When SrYAl2Ga2 in Imm2 is calculated with AM05 (remark: doubtful: it includes the strain energy of another functional's geometry), the E_mix (ref. SrYAl₄ and SrYGa₄, both F4̄3m) is -10.05 meV per atom.